monoclinic Ca2CuPd in P21/m, monoclinic by r²SCAN => unsigned quadrupole coupling constant (QCC) of Cu 20.0 MHz, highest Cu NQR frequency 11.1 MHz
trigonal Ga2Ni2Si in P-3m1, trigonal by r²SCAN => unsigned quadrupole coupling constant (QCC) of Ga 21.0 MHz, highest Ga NQR frequency 10.5 MHz, zz component of the Si electric-field-gradient tensor in its principal axis system 5.62 ×10²¹ V/m², EFG asymmetry (Si) 0.00
orthorhombic CuRh2Y2 in Immm, orthorhombic by r²SCAN => unsigned quadrupole coupling constant (QCC) of Cu 35.6 MHz, highest Cu NQR frequency 17.9 MHz
rhombohedral Co9LaZr2 in R-3m, rhombohedral by r²SCAN => unsigned quadrupole coupling constant (QCC) of Zr 13.2 MHz, highest Zr NQR frequency 3.95 MHz
trigonal Al2BaGa2Mg in P-3m1, trigonal by r²SCAN => unsigned quadrupole coupling constant (QCC) of Mg 0.328 MHz, highest Mg NQR frequency 0.098 MHz, zz component of the Ga electric-field-gradient tensor in its principal axis system 3.75 ×10²¹ V/m², EFG asymmetry (Ga) 0.00, unsigned quadrupole coupling constant (QCC) of Ga 15.5 MHz, highest Ga NQR frequency 7.76 MHz
LaZnGa4 in P6/mmm by r²SCAN => unsigned quadrupole coupling constant (QCC) of Zn 4.03 MHz, highest Zn NQR frequency 1.21 MHz, zz component of the Ga electric-field-gradient tensor in its principal axis system 1.53 ×10²¹ V/m², EFG asymmetry (Ga) 0.00, unsigned quadrupole coupling constant (QCC) of Ga 6.31 MHz, highest Ga NQR frequency 3.16 MHz
tetragonal Ag2AlMgSe4 in I-4, tetragonal by r2SCAN+rVV10 => unsigned quadrupole coupling constant (QCC) of Al 0.667 MHz, highest Al NQR frequency 0.200 MHz, zz component of the Se electric-field-gradient tensor in its principal axis system -10.0 ×10²¹ V/m², EFG asymmetry (Se) 0.22
NaCrP2S6 in P21/c by r²SCAN => unsigned quadrupole coupling constant (QCC) of Cr 5.36 MHz, highest Cr NQR frequency 3.01 MHz
tetragonal AcInLi2O4 in I-42m, tetragonal by r²SCAN => unsigned quadrupole coupling constant (QCC) of O 3.38 MHz, highest O NQR frequency 1.01 MHz
CaScNpO6 in P-31c by r²SCAN => unsigned quadrupole coupling constant (QCC) of Sc 13.7 MHz, highest Sc NQR frequency 2.93 MHz, zz component of the Np electric-field-gradient tensor in its principal axis system 33.4 ×10²¹ V/m², EFG asymmetry (Np) 0.00, zz component of the O electric-field-gradient tensor in its principal axis system 3.01 ×10²¹ V/m², EFG asymmetry (O) 0.14
Ca3La2Ru2 in C2/m by r²SCAN => unsigned quadrupole coupling constant (QCC) of Ru 80.5 MHz, highest Ru NQR frequency 22.4 MHz
Sr2Ni4AlGe3 in P-4m2 by r²SCAN => unsigned quadrupole coupling constant (QCC) of Al 4.90 MHz, highest Al NQR frequency 1.47 MHz
Ca2Ni2Zn15 in R-3m by r²SCAN => unsigned quadrupole coupling constant (QCC) of Ni 5.66 MHz, highest Ni NQR frequency 2.83 MHz
tetragonal Au4Ga3ScSr2 in P-4m2, tetragonal by r²SCAN => unsigned quadrupole coupling constant (QCC) of Sc 12.4 MHz, highest Sc NQR frequency 2.65 MHz
ZrNiCuAl in P63mc by r²SCAN => unsigned quadrupole coupling constant (QCC) of Ni 2.83 MHz, highest Ni NQR frequency 1.42 MHz, zz component of the Cu electric-field-gradient tensor in its principal axis system -0.45 ×10²¹ V/m², EFG asymmetry (Cu) 0.00, unsigned quadrupole coupling constant (QCC) of Cu 2.41 MHz, highest Cu NQR frequency 1.20 MHz
trigonal BaGeO6Te in P-31c, trigonal by r²SCAN => unsigned quadrupole coupling constant (QCC) of O 6.27 MHz, highest O NQR frequency 1.72 MHz
orthorhombic AgCu2In2MgY3 in Amm2, orthorhombic by r²SCAN => unsigned quadrupole coupling constant (QCC) of In 144 MHz, highest In NQR frequency 23.9 MHz
rhombohedral AuO2Zn in R-3m, rhombohedral by r²SCAN => unsigned quadrupole coupling constant (QCC) of O 4.98 MHz, highest O NQR frequency 1.49 MHz
ScZrN2 in P4/mmm by r²SCAN => unsigned quadrupole coupling constant (QCC) of Zr 3.63 MHz, highest Zr NQR frequency 1.09 MHz
monoclinic Ba2F8V in C2/m, monoclinic by r2SCAN+U => unsigned quadrupole coupling constant (QCC) of V 15.3 MHz, highest V NQR frequency 3.24 MHz
Na2Cr(AsO4)(CO3) in P21/m by r2SCAN+U => unsigned quadrupole coupling constant (QCC) of Cr 2.35 MHz, highest Cr NQR frequency 1.18 MHz, zz component of the C electric-field-gradient tensor in its principal axis system 2.90 ×10²¹ V/m², EFG asymmetry (C) 0.40, zz component of the As electric-field-gradient tensor in its principal axis system -2.48 ×10²¹ V/m², EFG asymmetry (As) 0.15
tetragonal Au2Mg2Sr in P4/mmm, tetragonal by r²SCAN => unsigned quadrupole coupling constant (QCC) of Mg 6.49 MHz, highest Mg NQR frequency 1.84 MHz
monoclinic AsCaFMgO4 in C2/c, monoclinic by r²SCAN => unsigned quadrupole coupling constant (QCC) of Mg 6.26 MHz, highest Mg NQR frequency 1.77 MHz, zz component of the As electric-field-gradient tensor in its principal axis system 1.35 ×10²¹ V/m², EFG asymmetry (As) 0.90, unsigned quadrupole coupling constant (QCC) of As 10.2 MHz, highest As NQR frequency 5.74 MHz
orthorhombic AgCaLaSi3 in Fmmm, orthorhombic by r²SCAN => unsigned quadrupole coupling constant (QCC) of La 7.53 MHz, highest La NQR frequency 1.59 MHz, zz component of the Ag electric-field-gradient tensor in its principal axis system 8.59 ×10²¹ V/m², EFG asymmetry (Ag) 0.44